We ran r²SCAN+rVV10 on orthorhombic AuSbO4 [Cmmm] and found that its hole eff. mass (a direction) is 1.4 m_e, its hole mass parallel to the c-axis is 1.5 m_e and its m_h* along b is 1.9 m_e.

When orthorhombic RbEuPO4 [Pnma] is calculated with r2SCAN, the mean atoms-in-molecules (AIM) charge on Rb is 0.85 e, the mean atoms-in-molecules (AIM) charge on Eu is 1.66 e, the mean atoms-in-molecules (AIM) charge on P is 3.84 e and the mean atoms-in-molecules (AIM) charge on O is -1.59 e.

When rhombohedral Tl3Y3NpS8 [R-3m] is calculated with r²SCAN+rVV10, the formation enthalpy is -1.74 eV atom⁻¹.

We ran r2SCAN on monoclinic Cs3RbK2F6 [C2/m] and found that its formation enthalpy is -2.86 eV atom⁻¹.